DFT results

Crystal & Space group & Functional & Remark & Calculated smallest direct gap [eV] \\
\hline
Pb$_{6}$SSe$_{4}$Te & P3m1 & r²SCAN50 & - & 2.573 \\
AlGaInSb$_{3}$ & Cm & evGW0@r²SCAN & doubtful: the k-mesh, or the interpolation on it, may be too coarse & 1.204 \\